Simulation summary

According to PBEsol, Ca2CuN2 in I4/mmm has a DOS near E_F (about ±0.2 eV) of 0.660 states/eV per atom, a Hill shear modulus of 48.65 GPa, an E_VRH of 124.0 GPa, an elastic modulus C11 of 146.2 GPa, an elastic modulus C12 of 64.30 GPa and an elastic modulus C13 of 45.73 GPa.
At the DD-RSH-CAM level, SrMg3S4 in P4/mmm shows a calculated min. direct gap of 3.651 eV.
According to SCAN, ScAlN2 in P-4m2 (biaxially strained by +2% in the (001) plane) has a mean atomic volume of 12.5 Å³ per atom.
At the r2SCAN level, RuRh4Al5 in P4/mmm shows a mean atomic volume of 13.2 Å³ per atom.